Computed values

Q: What does r2SCAN+rVV10 give for K2PtCl6-type rubidium hexachlorozirconate?
A: The bulk modulus is 18 GPa.

Q: What does r2SCAN meta-GGA give for hexagonal LaY<sub>2</sub>Mg<sub>6</sub> (P6/mmm)?
A: The bulk modulus is 38 GPa.

Task: estimate the r2SCAN meta-GGA result for tetragonal CoNi<sub>4</sub>Cu (P4/mmm).
Answer: bulk modulus 211 GPa

Task: estimate the r2SCAN meta-GGA result for orthorhombic ZnBeS<sub>2</sub> (Pmn2<sub>1</sub>).
Answer: bulk modulus 86 GPa

Task: estimate the r2SCAN meta-GGA result for hexagonal Mg<sub>2</sub>Zr<sub>3</sub>Au<sub>3</sub> (P6<sub>3</sub>/mcm).
Answer: bulk modulus 110 GPa

Task: estimate the r2SCAN meta-GGA result for CaIr2P2 (P3221).
Answer: bulk modulus 149 GPa

Q: What does r2SCAN+rVV10 give for triclinic CoAu<sub>2</sub>(CN)<sub>8</sub>·8H<sub>2</sub>O (P-1)?
A: The bulk modulus is 21 GPa.

Task: estimate the r2SCAN meta-GGA result for Ti3MoC4 (R-3m).
Answer: bulk modulus 286 GPa

Q: What does r2SCAN+rVV10 give for tetragonal In<sub>3</sub>SbSe<sub>2</sub> (I4/mmm)?
A: The bulk modulus is 60 GPa.

Task: estimate the r2SCAN meta-GGA result for tetragonal DyRuAsO (P4/nmm).
Answer: bulk modulus 117 GPa

Task: estimate the r2SCAN+rVV10 result for monoclinic Ba<sub>2</sub>Mg<sub>2</sub>Bi<sub>3</sub> (C2/m).
Answer: bulk modulus 34 GPa

Q: What does r2SCAN+U give for rhombohedral MgVO<sub>2</sub> (R-3m)?
A: The bulk modulus is 175 GPa.

Task: estimate the r2SCAN meta-GGA result for trigonal Sc<sub>3</sub>PtZn<sub>2</sub> (P-3m1).
Answer: bulk modulus 103 GPa

Q: What does r2SCAN meta-GGA give for α-Ho<sub>2</sub>Si<sub>2</sub>O<sub>7</sub>?
A: The bulk modulus is 141 GPa.

Q: What does r2SCAN meta-GGA give for orthorhombic SrIrIn<sub>6</sub> (Pmma)?
A: The bulk modulus is 62 GPa.

Task: estimate the r2SCAN meta-GGA result for tetragonal Ni<sub>2</sub>AuGa (P4/mmm).
Answer: bulk modulus 185 GPa